DFT results

carbon dioxide (Fm-3m) / MACE-MPA-0 (machine-learned potential) (remark: doubtful: it includes the strain energy of another functional's geometry) / ΔE (vs. R-3c phase) 3006 meV/atom